First-principles data

According to rigid-ion Morse (force field), TiGeO4 (C2/m) (C2/m order with 75% unlike pairs) has a volume of 10.8 Å³ per atom.